Computed values

HSE06 with spin-orbit coupling where it matters, at 300 K predicts that B3PS3 in C2221 (carriers: holes) has a valence-band DOS effective mass m_d* from HSE06 of 0.83 m_0.
r2SCAN meta-GGA gives ordered In1.5Ga0.5O3 (011) in Pna21 (remark: may be polar) a specific surface energy of 1.2 J/m^2.
r²SCAN+rVV10 gives Nb3S4 (110) in Pnnm a specific surface energy of 1.4 J/m^2.
r2SCAN meta-GGA predicts that K2Sr2Mg5TiSb8O30 in P3 has a crystallographic density D_x of 4.92 g/cm³, a formation energy with respect to competing phases of 32 meV atom⁻¹ and a cohesive energy E_c of 4.76 eV per atom.
HSE06 hybrid DFT predicts that Mg2InVN4 in I-42m has a computed minimum direct band gap of 3.35 eV and a computed E_gap with SO coupling of 2.56 eV.
G0W0 with spin-orbit coupling gives Mg3W4Se4S4Cl6 in P3 a computed VBM–CBM gap of 2.2 eV.
r²SCAN+rVV10 predicts that Ba5Sn3 in P63/mcm has a computed VBM–CBM gap of 0.0 eV.
GGA-PBEsol predicts that the (11-20) surface of Co3Ir2Zn2Ga4 in P-3m1 (no spin) has a specific surface energy of 1.6 J/m^2.
r²SCAN+rVV10 gives BiIn2O2F5 in Pnma a computed VBM–CBM gap of 2.5 eV.
r²SCAN+rVV10 gives KYCd2S4 in R3m a V/N of 25 Å^3/atom.
r²SCAN+U predicts that AgCrO4 in Pnma has a highest magnetic moment on any atom of 0.24 μ_B, a magnetisation μ_0M of 0.00 T and an energy of the lowest non-ferromagnetic order relative to the ferromagnetic state of -10 meV per magnetic atom.
HSE06 hybrid DFT predicts that BiO(AsO4) in C2/c has a computed VBM–CBM gap of 2.4 eV.
the study of adsorption in HSE06+D4 (starting from r²SCAN's structures) predicts that MnP-type iridium monosilicide (011) in Pnma has a HSE06-D4 adsorption energy of CO of -1.64 eV and a ΔΔE_ads(H − CO) with the D4-corrected HSE06 hybrid functional of 0.97 eV.
GGA-PBEsol predicts that NiRh3Al5O in P-4m2 (remark: the magnetic order is undecided) has a highest magnetic moment on any atom of 0.08 μ_B, a magnetisation μ_0M of 0.00 T and a Fermi-level spin polarization magnitude of 12 %.
r2SCAN meta-GGA predicts that double perovskite strontium magnesium molybdenum oxide (110) in I4/m has a specific surface energy of 1.2 J/m^2.
r2SCAN meta-GGA predicts that Ti3WAl2Si6 in Cm has a bulk modulus B_0 of 149 GPa.
HSE06 with spin-orbit coupling where it matters predicts that ZnBeGe2N4 in Pmn21 has an electron band mass of 0.28 m_0.
HSE06 hybrid DFT predicts that NaAu(SO4)2 in P21/c has a computed minimum direct band gap of 3.53 eV and a computed E_gap with SO coupling of 3.58 eV.
r²SCAN+rVV10 predicts that La6SnTe7 in R3 has a V/N of 32 Å^3/atom.
r²SCAN+rVV10 predicts that AcSBr in R-3m has a modulus of rigidity (G) of 19 GPa and a modulus of elasticity in tension of 50 GPa.
When Si2ON2 (Cmc21) is measured, the shear modulus is 100 GPa (ceramic, extrapolated to zero porosity, MgO additive, ultrasonic phase comparison) and the Young's modulus is 222 GPa (ceramic, hot pressed with 5 wt% MgO, 99% dense). r2SCAN meta-GGA gives Si2ON2 in Imm2 a modulus of rigidity (G) of 95 GPa and a modulus of elasticity in tension of 227 GPa.
r2SCAN meta-GGA predicts that Hf3Zr7TlC9Sb in P-6m2 has a net magnetization of 0.0 μB per atom.
RPBE gives Ti3NbGaGe7 (130) in C2 a ΔE_ads of undissociated N2 at the RPBE level of -0.48 eV.
DD-r²SCANH with spin-orbit coupling gives NbO(AsO4) in Pnma an offset of the lowest direct gap above the band gap computed with DD-r²SCANH of 0.00 eV.
r2SCAN meta-GGA gives Mo3Zn (310) in Pm-3n a specific surface energy of 2.8 J/m^2.
r²SCAN+rVV10 predicts that Th3P4-type Th3As4 has a V/N of 25 Å^3/atom.
r²SCAN+rVV10 predicts that SnSb2Te in R3m has a crystallographic density D_x of 6.38 g/cm³, a formation energy with respect to competing phases of 19 meV atom⁻¹, a cohesive energy E_c of 2.99 eV per atom and a DOS at the Fermi level of 0.04 per eV per atom.
r2SCAN meta-GGA predicts that TlLaO2 (0001) in R-3m (remark: may be polar) has a specific surface energy of 0.7 J/m^2.
r²SCAN+rVV10 gives HgCdBe3Se5 in C2221 a crystallographic density D_x of 5.79 g/cm³, a formation energy with respect to competing phases of 48 meV atom⁻¹ and a cohesive energy E_c of 3.43 eV per atom.
r2SCAN meta-GGA predicts that ZnTaNbO6 in P21212 has a crystallographic density D_x of 7.06 g/cm³, a formation energy with respect to competing phases of 0 meV atom⁻¹ and a cohesive energy E_c of 6.38 eV per atom.
GGA-PBEsol predicts that NaAuIn2S4 in I-42m has an enthalpy of formation of -0.6 eV per atom.
r2SCAN meta-GGA predicts that pyrochlore-type Pm2Zr2O7 (110) has a specific surface energy of 1.4 J/m^2.